Y4AlCl5 in P-1, neutral V(Y) defect (next to 2 Al and 4 Cl), supercell of 30 atoms by HSE06 hybrid DFT → N(E) within ~0.4 eV of EF 0.265 states/eV per atom
AuCuSn2 in P3m1, Cd substituting for Sn (site 1 of 8), 1 in 24 by r2SCAN meta-GGA → N(E) within ~0.4 eV of EF 0.329 states/eV per atom
BaCaZnIn in F-43m by TM → N(E) within ~0.4 eV of EF 0.750 states/eV per atom
AgCuAl6 in Fm-3m by DFT-LDA (remark: doubtful) → N(E) within ~0.4 eV of EF 0.388 states/eV per atom
Ca2Pt4AuSn3 in C222, Zn(Sn) defect (5-fold site), 1-in-9 replacement by DFT (PBEsol) → N(E) within ~0.4 eV of EF 0.410 states/eV per atom
Y4AsP2Se in P2/m, S substituting for Se, 1 in 4 by r2SCAN+SOC → N(E) within ~0.4 eV of EF 0.222 states/eV per atom
ZrTa2N in P4/nmm by HSE06 hybrid DFT → N(E) within ~0.4 eV of EF 0.447 states/eV per atom
Ru2Al3 in I4/mmm, Cu(Ru) defect, 1-in-10 replacement by HSE06 hybrid DFT → N(E) within ~0.4 eV of EF 0.179 states/eV per atom
ordered TiTa0.5Nb1.5 in P-1 by r2SCAN meta-GGA → N(E) within ~0.4 eV of EF 1.395 states/eV per atom
MgLaCu2Al in I-4m2, Zr(La) defect, 1-in-5 replacement by DFT (PBEsol) → N(E) within ~0.4 eV of EF 0.718 states/eV per atom
YPt2Al3 in P-3m1, Sn(Al) defect, 1-in-27 replacement by DFT (PBEsol) → N(E) within ~0.4 eV of EF 0.373 states/eV per atom
Sr2NiCu3Si2 in P3m1, neutral Si(Cu) defect (site 1 of 3), supercell of 32 atoms by HSE06 hybrid DFT → N(E) within ~0.4 eV of EF 0.317 states/eV per atom
AgCu2GaS4 in Pmn21 by r2SCAN+SOC → N(E) within ~0.4 eV of EF 0.648 states/eV per atom
ordered PtSe1.5Te0.5 in Pm, Bi(Te) defect, 1-in-4 replacement by r2SCAN meta-GGA → N(E) within ~0.4 eV of EF 0.232 states/eV per atom
TiIrCoAl in F-43m by AM05 → N(E) within ~0.4 eV of EF 0.569 states/eV per atom, spin polarization near EF 29.80 %, largest local spin magnetic moment μ_spin 0.920 μ_B
IrPt4Ni7 in P-3m1 by AM05 → N(E) within ~0.4 eV of EF 1.457 states/eV per atom, spin polarization near EF -46.74 %, largest local spin magnetic moment μ_spin 0.794 μ_B